rev-vdW-DF2 gives RuH2(PF3)4 adsorbed on Ru(0001) already carrying 5.7 CO adsorbates per square nanometre (cell cross-section 1.59 nm^2) (remark: it may split as it lands) a shortest bond from adsorbate Ru to surface Ru of 2.83 Å, a shortest bond from adsorbate P to surface Ru of 2.28 Å, a shortest bond from adsorbate F to surface Ru of 2.21 Å, a shortest bond from adsorbate H to surface Ru of 1.80 Å, a longest Ru-P bond length within the adsorbate of 2.54 Å and a longest F-P bond length within the adsorbate of 1.74 Å.